amorphous InGaZnO_x (In/Ga/Zn molar ratio 5/1/3), In atom (neighbours O at 2.07, 2.08, 2.20 and 2.23 Å; nearest metal Zn at 3.19 Å; 2.08 Å from the defect) with the most spin in its sphere at an O vacancy holding one H (charge 0; as H on metal; the missing O was bonded to 2 In and 2 Zn; nearest metals Zn at 2.0 Å, In at 2.1 Å, In at 2.1 Å, Zn at 3.2 Å and Zn at 3.5 Å); HSE06 on r2SCAN geometries (remark: not checked against measurements; a learned potential made the glass; it may ionize in a larger cell; this method's Ga and In couplings were 30 to 70% too small in two measured radicals; the isotropic part lacks core polarization; this form is never the stable one in HSE06); A_iso(¹¹⁵In) 3430 MHz; principal hyperfine parameter Aii of ¹¹⁵In (smallest in magnitude) 3348 MHz; A_mid(¹¹⁵In) (hyperfine principal value of intermediate magnitude) 3352 MHz; ¹¹⁵In hyperfine interaction along the principal axis of strongest coupling 3589 MHz
reaction WF6* + H* → WF5* + HF* on the W(110) surface; optB88-vdW//rev-vdW-DF2 (remark: the same calculation in rev-vdW-DF2 missed its lab check; an adsorbed state has a lower form, perhaps behind a barrier; only an estimate, as no saddle converged; further bonds break past the saddle); activation energy relative to the separately adsorbed reactants 0.77 eV
gaseous CrO2, name: chromium dioxide; binary-encounter-Bethe (BEB) theory on G0W0 levels//ωB97X-D3(BJ) (remark: not checked against measurements); electron-impact ionisation rate coefficient for Maxwellian electrons at kT = 2 eV 1.4e-16 m³/s; electron-impact ionisation rate coefficient for Maxwellian electrons at kT = 3 eV 1.3e-15 m³/s; electron-impact ionisation rate coefficient for Maxwellian electrons at kT = 5 eV 8.6e-15 m³/s; electron-impact ionisation rate coefficient for Maxwellian electrons at kT = 10 eV 4.5e-14 m³/s
bixbyite In2O3, C(O)-F(O) associate, charge 0, spin 1/2, about C1 symmetry, nucleus: C with 4 In at 2.11 to 2.33 Å, part of the defect and with the most spin; DFT-HSE06 (remark: this charge is never the stable one); carbon-13 contact hyperfine coupling 41.2 MHz; dipolar part of the ¹³C hyperfine interaction, (A∥ − A_iso)/2 55.4 MHz; integrated spin magnetization in the atom's Voronoi volume 0.686 electrons; s contribution to the site's PAW-sphere spin magnetisation 0.017 electrons; p-orbital spin population in the atom's PAW sphere 0.321 electrons
hafnon (HfSiO4), Al(Si)-Si(Hf) associate, charge -2, spin 1/2, about C1 symmetry, nucleus: Si with 3 O at 1.67 to 1.77 Å, part of the defect and with the most spin; DD-PBE0 on HSE06 geometries (remark: the isotropic part lacks core polarization); Si-29 contact hyperfine constant -2417 MHz; ²⁹Si dipolar hyperfine coupling T (A∥ = a_iso + 2T) -54.3 MHz
hydroxylated m-HfO2(-111) surface (OH coverage: 2.3 nm⁻² terminal, 2.3 nm⁻² bridging), band of the bend of CH bonded to two C and Hf (the 5th highest in wavenumber of 6 such; 4 modes per cell) at the reacting site after the step O-H* + HfCp2Cl2 → O-Hf(C5H5)2Cl* + HCl, 1.3 nm² cell; r2SCAN+rVV10 (remark: such values missed their lab check in r2SCAN+rVV10; the product may have lower forms); ν̃_harm of the band's lowest-wavenumber component 909 cm^-1; max. harmonic freq. in the band 945 cm^-1
N_O defect near the interface between amorphous HfO2 and the amorphous InGa3Zn2O8 beneath it, 1.5 Å into the amorphous InGa3Zn2O8 from interface 1, at a site bonded to 2 Ga + 1 Hf; DFT-HSE06 (remark: one site in one model; a metastable level; the glass itself may hold the carrier; includes a wider rearrangement of the stack; not converged with the cell's size; an unsure charge correction; this method missed its lab check); Fermi level above the amorphous InGa3Zn2O8 VBM at which charge states +2 and +1 have equal formation energy 2.47 eV; CTL (+2/+1) depth below the a-InGa3Zn2O8 CBM 0.39 eV; Fermi level above the amorphous HfO2 VBM at which charge states +2 and +1 have equal formation energy 1.95 eV; CTL (+2/+1) depth below the a-HfO2 CBM 3.60 eV
the aqueous reaction SiF3(N(CH3)2) + H3PO4 → CH3(NHCH3) + SiF3(OP(O)(OH)2), undissociated molecules at 1 mol/L in pure water, no explicit solvent; ωB97M-V/C-PCM//B3LYP-D4 (remark: checked against only a few measurements); Gibbs free energy of reaction at 25 °C -17.9 kJ/mol